According to HSE06 on r2SCAN geometries, an In atom (bonded to 6 O; 3.98 Å from the defect) at an O vacancy holding one H (charge -1; as H on metal; the missing O was bonded to 2 Ga and 1 Zn; nearest metals Ga at 1.9 Å, Zn at 2.1 Å, Ga at 2.7 Å, Ga at 3.1 Å and Zn at 3.4 Å) in amorphous InGaZnO4 (a-InGaZnO4) (remark: such values missed their lab check, which had only other elements; a learned potential made the glass; it may ionize in a larger cell; metals trap two of the electrons, and in HSE06 such forms are almost never as stable as charge +1) has a ¹¹⁵In quadrupolar coupling constant C_Q of 163 MHz.
At the r2SCAN level, an In atom (bonded to 4 O and 2 H; to 5 O without the defect; 1.86 Å from the defect) at an O vacancy holding two H (charge 0; as two H on metals; the missing O was bonded to 3 In; nearest metals In at 2.0 Å, In at 2.2 Å, In at 2.3 Å, Ga at 3.0 Å and Zn at 3.1 Å) in amorphous oxide with a metal composition of In:Ga:Zn = 4:2:3 (remark: such values missed their lab check, which had only other elements; a learned potential made the glass; the sign means little, as η is near 1) shows a ¹¹⁵In quadrupolar coupling constant C_Q of 127 MHz and an EFG tensor asymmetry of 0.97.
According to r2SCAN, an In atom (bonded to 6 O; 3.29 Å from the defect) at interstitial H (charge -1; as a hydroxyl; nearest metals In at 2.6 Å, In at 2.7 Å, In at 3.0 Å, In at 3.2 Å and In at 3.2 Å) in amorphous In2O3 (a-In2O3) (remark: such values missed their lab check, which had only other elements; a learned potential made the glass; it may ionize in a larger cell; metals trap two of the electrons, and in HSE06 such forms are almost never as stable as charge +1; includes a lasting rearrangement of the glass) has a ¹¹⁵In quadrupolar coupling constant C_Q of 262 MHz and an EFG tensor asymmetry of 0.86.
At the HSE06 on r2SCAN geometries level, an In atom (bonded to 5 O at 2.09 to 2.28 Å) in amorphous oxide of In and Zn in the atomic ratio 1:1 (quenched sample no. 2, free of defects) (remark: such values missed their lab check, which had only other elements; a learned potential made the glass) shows a ¹¹⁵In quadrupolar coupling constant C_Q of 256 MHz.
According to r2SCAN, an In atom (bonded to 6 O; 3.60 Å from the defect) at an O vacancy holding two H (charge 0; as two H on metals; the missing O was bonded to 3 In; nearest metals In at 1.9 Å, In at 2.1 Å, In at 2.1 Å, In at 3.7 Å and In at 3.7 Å) in amorphous oxide of In and Ga in the atomic ratio 3:1 (remark: such values missed their lab check, which had only other elements; a learned potential made the glass) has a ¹¹⁵In quadrupolar coupling constant C_Q of 158 MHz and an EFG tensor asymmetry of 0.79.
At the HSE06 on r2SCAN geometries level, an In atom (bonded to 6 O; 2.52 Å from the defect) at interstitial H (charge +1; as a hydroxyl; nearest metals Ga at 2.3 Å, In at 2.5 Å, In at 2.5 Å, Ga at 2.7 Å and Ga at 2.9 Å) in amorphous oxide of In and Ga in the atomic ratio 1:2 (remark: such values missed their lab check, which had only other elements; a learned potential made the glass) shows a ¹¹⁵In quadrupolar coupling constant C_Q of 248 MHz.
According to r2SCAN, an In atom (bonded to 5 O; 3.96 Å from the defect) at an O vacancy holding one H (charge +1; as H on metal; the missing O was bonded to 2 In and 1 Ga; nearest metals Ga at 1.6 Å, In at 2.2 Å, In at 2.6 Å, In at 3.2 Å and In at 3.6 Å) in amorphous oxide with a metal composition of In:Ga:Zn = 3:1:1 (remark: such values missed their lab check, which had only other elements; a learned potential made the glass) has a ¹¹⁵In quadrupolar coupling constant C_Q of 307 MHz and an EFG tensor asymmetry of 0.33.
At the LAK on r2SCAN geometries level, an In atom (bonded to 5 O; to 6 O without the defect; 2.33 Å from the defect) at an O vacancy (charge +2; the missing O was bonded to 3 In and 1 Ga; nearest metals In at 2.2 Å, In at 2.3 Å, In at 2.4 Å, Ga at 2.4 Å and In at 3.1 Å) in amorphous In-Ga-Zn oxide (In:Ga:Zn = 4:1:1) (remark: such values missed their lab check, which had only other elements; a learned potential made the glass; the sign means little, as η is near 1) shows a ¹¹⁵In quadrupolar coupling constant C_Q of 118 MHz.
According to r2SCAN, an In atom (bonded to 5 O; 3.95 Å from the defect) at interstitial H (charge -1; as a hydroxyl; nearest metals Zn at 2.6 Å, Ga at 2.6 Å, In at 2.8 Å, Ga at 2.9 Å and Zn at 3.3 Å) in amorphous oxide with a metal composition of In:Ga:Zn = 3:2:1 (remark: such values missed their lab check, which had only other elements; a learned potential made the glass; metals trap two of the electrons, and in HSE06 such forms are almost never as stable as charge +1; includes a lasting rearrangement of the glass) has a ¹¹⁵In quadrupolar coupling constant C_Q of 217 MHz and an EFG tensor asymmetry of 0.81.
According to r2SCAN, an In atom (bonded to 6 O; 3.42 Å from the defect) at an O vacancy holding two H (charge 0; as two H on metals; the missing O was bonded to 2 In and 2 Zn; nearest metals Zn at 2.1 Å, Zn at 2.2 Å, In at 2.2 Å, In at 2.5 Å and Zn at 3.5 Å) in amorphous In-Ga-Zn oxide (In:Ga:Zn = 1:1:2) (remark: such values missed their lab check, which had only other elements; a learned potential made the glass) has a ¹¹⁵In quadrupolar coupling constant C_Q of -122 MHz and an EFG tensor asymmetry of 0.85.
According to r2SCAN, an In atom (bonded to 5 O; to 6 O without the defect; 2.63 Å from the defect) at an O vacancy (charge +2; the missing O was bonded to 3 In; nearest metals In at 2.1 Å, In at 2.6 Å, In at 3.4 Å, In at 3.5 Å and In at 3.5 Å) in amorphous In-Zn oxide (In:Zn = 2:1) (remark: such values missed their lab check, which had only other elements; a learned potential made the glass) has a ¹¹⁵In quadrupolar coupling constant C_Q of 196 MHz and an EFG tensor asymmetry of 0.25.
At the LAK on r2SCAN geometries level, an In atom (with a share of the trapped electrons; neighbours O at 2.08, 2.11 and 2.27 Å; nearest metal Ga at 2.65 Å; 1.47 Å from the defect) at an O vacancy holding one H (charge -1; as H on metal; the missing O was bonded to 1 In and 2 Ga; nearest metals In at 1.5 Å, Ga at 1.7 Å, Ga at 2.7 Å, Ga at 3.5 Å and In at 3.7 Å) in amorphous oxide of In and Ga in the atomic ratio 1:1 (remark: such values missed their lab check, which had only other elements; a learned potential made the glass; metals trap two of the electrons, and in HSE06 such forms are almost never as stable as charge +1) shows a ¹¹⁵In quadrupolar coupling constant C_Q of -431 MHz and an EFG tensor asymmetry of 0.82.
According to HSE06 on r2SCAN geometries, an In atom (bonded to 6 O; 2.65 Å from the defect) at interstitial H (charge -1; as H on metal; nearest metals Zn at 1.7 Å, Zn at 1.8 Å, In at 2.6 Å, In at 2.9 Å and Ga at 3.0 Å) in amorphous In-Ga-Zn oxide (In:Ga:Zn = 5:1:6) (remark: such values missed their lab check, which had only other elements; a learned potential made the glass; usually not the lowest form at this charge) has a ¹¹⁵In quadrupolar coupling constant C_Q of 284 MHz.
According to r2SCAN, an In atom (bonded to 4 O and 1 H; to 5 O without the defect; 2.01 Å from the defect) at an O vacancy holding one H (charge +1; as H on metal; the missing O was bonded to 4 In; nearest metals In at 2.2 Å, In at 2.2 Å, In at 2.5 Å, In at 3.1 Å and Zn at 3.4 Å) in amorphous oxide with a metal composition of In:Ga:Zn = 10:1:1 (remark: such values missed their lab check, which had only other elements; a learned potential made the glass; the sign means little, as η is near 1) has a ¹¹⁵In quadrupolar coupling constant C_Q of -172 MHz and an EFG tensor asymmetry of 0.97.
According to HSE06 on r2SCAN geometries, an In atom (neighbours O at 2.17, 2.20, 2.21, 2.28 and 2.32 Å; H at 1.79 Å; nearest metal Zn at 2.93 Å; 1.79 Å from the defect) at interstitial H (charge -1; as H on metal; nearest metals In at 1.8 Å, Zn at 2.0 Å, In at 2.8 Å, In at 2.9 Å and Ga at 2.9 Å) in amorphous In-Ga-Zn oxide (In:Ga:Zn = 2:1:1) (remark: such values missed their lab check, which had only other elements; a learned potential made the glass; usually not the lowest form at this charge) has a ¹¹⁵In quadrupolar coupling constant C_Q of -257 MHz and an EFG tensor asymmetry of 0.61.
At the LAK on r2SCAN geometries level, an In atom (bonded to 5 O; 2.85 Å from the defect) at interstitial H (charge +1; as a hydroxyl; nearest metals Zn at 2.3 Å, Ga at 2.4 Å, Zn at 2.7 Å, In at 2.8 Å and Ga at 2.9 Å) in amorphous oxide with a metal composition of In:Ga:Zn = 3:1:2 (remark: such values missed their lab check, which had only other elements; a learned potential made the glass) shows a ¹¹⁵In quadrupolar coupling constant C_Q of -164 MHz.
According to LAK on r2SCAN geometries, an In atom (bonded to 6 O; 3.23 Å from the defect) at interstitial H (charge +1; as a hydroxyl; nearest metals In at 2.6 Å, In at 2.7 Å, In at 2.9 Å, In at 3.0 Å and In at 3.2 Å) in amorphous oxide of In and Zn in the atomic ratio 5:1 (remark: such values missed their lab check, which had only other elements; a learned potential made the glass; the sign means little, as η is near 1) has a ¹¹⁵In quadrupolar coupling constant C_Q of 180 MHz.
At the HSE06 on r2SCAN geometries level, an In atom (bonded to 5 O at 2.04 to 2.32 Å) in amorphous In-Ga-Zn oxide (In:Ga:Zn = 2:2:1) (defect-free, quenched sample 6) (remark: such values missed their lab check, which had only other elements; a learned potential made the glass) shows a ¹¹⁵In quadrupolar coupling constant C_Q of -159 MHz.
At the r2SCAN level, an In atom (bonded to 5 O and 1 H; to 5 O without the defect; 2.29 Å from the defect) at an O vacancy holding one H (charge +1; as H on metal; the missing O was bonded to 3 In and 1 Ga; nearest metals Ga at 1.8 Å, In at 2.2 Å, In at 2.3 Å, In at 2.3 Å and In at 3.4 Å) in amorphous oxide with a metal composition of In:Ga:Zn = 5:1:3 (remark: such values missed their lab check, which had only other elements; a learned potential made the glass) shows a ¹¹⁵In quadrupolar coupling constant C_Q of -294 MHz and an EFG tensor asymmetry of 0.22.
At the HSE06 on r2SCAN geometries level, an In atom (bonded to 6 O; 2.85 Å from the defect) at an O vacancy (charge +2; the missing O was bonded to 2 In and 2 Zn; nearest metals In at 1.8 Å, Zn at 2.2 Å, Zn at 2.5 Å, In at 2.9 Å and Zn at 3.2 Å) in amorphous oxide of In and Zn in the atomic ratio 1:5 (remark: such values missed their lab check, which had only other elements; a learned potential made the glass) shows a ¹¹⁵In quadrupolar coupling constant C_Q of 190 MHz.
According to LAK on r2SCAN geometries, an In atom (bonded to 6 O; 3.99 Å from the defect) at interstitial H (charge -1; as a hydroxyl; nearest metals Ga at 2.3 Å, Ga at 2.4 Å, Ga at 2.5 Å, In at 2.5 Å and In at 2.8 Å) in amorphous oxide with a metal composition of In:Ga:Zn = 2:3:1 (remark: such values missed their lab check, which had only other elements; a learned potential made the glass; it may ionize in a larger cell; metals trap two of the electrons, and in HSE06 such forms are almost never as stable as charge +1; the sign means little, as η is near 1) has a ¹¹⁵In quadrupolar coupling constant C_Q of 126 MHz.
At the HSE06 on r2SCAN geometries level, an In atom (bonded to 6 O; 2.68 Å from the defect) at interstitial H (charge -1; as H on metal; nearest metals Zn at 1.6 Å, Zn at 1.7 Å, In at 2.7 Å, Zn at 2.7 Å and In at 2.8 Å) in amorphous oxide of In and Zn in the atomic ratio 1:3 (remark: such values missed their lab check, which had only other elements; a learned potential made the glass; usually not the lowest form at this charge) shows a ¹¹⁵In quadrupolar coupling constant C_Q of 218 MHz.